formula & space group & theory & remark & result \\
\hline
Al1 Ge2 La2 & No. 15 & r2SCAN & - & largest atomic moment 0.12 μB; magnetisation 0.06 T; size of the spin polarisation at Fermi level 10 %; lead of parallel spins over the best other order 7 meV per magnetic atom \\
Co1 Na4 O3 & No. 9 & r2SCAN+rVV10 & - & largest atomic moment 2.30 μB; magnetisation 0.00 T; lead of parallel spins over the best other order -6 meV per magnetic atom \\
Mn4 Nd1 Si2 & No. 136 & r2SCAN & 4f moments left out & largest atomic moment 3.59 μB; magnetisation 0.00 T; size of the spin polarisation at Fermi level 0.00 %; lead of parallel spins over the best other order -209 meV per magnetic atom \\
Al31 Bi16 Mn1 P16 & No. 5 & r2SCAN+rVV10 & the magnetic order is undecided & largest atomic moment 3.96 μB; magnetisation 0.03 T; lead of parallel spins over the best other order 1 meV per magnetic atom \\
O1 Pb2 Ti6 & No. 164 & r2SCAN & - & largest atomic moment 0.40 μB; magnetisation 0.00 T; size of the spin polarisation at Fermi level 0.00 %; lead of parallel spins over the best other order -4 meV per magnetic atom \\
Al2 Ge1 Mn3 & No. 65 & r2SCAN & - & largest atomic moment 3.24 μB; magnetisation 0.00 T; size of the spin polarisation at Fermi level 0.00 %; lead of parallel spins over the best other order -74 meV per magnetic atom \\
F8 Ni1 Y2 & No. 12 & r2SCAN+U & the magnetic order is undecided & largest atomic moment 1.74 μB; magnetisation 0.00 T; lead of parallel spins over the best other order 0.0 meV per magnetic atom \\
C2 Lu3 Pb1 & No. 194 & r2SCAN & the magnetic order is undecided & largest atomic moment 0.16 μB; magnetisation 0.05 T; size of the spin polarisation at Fermi level 51 % \\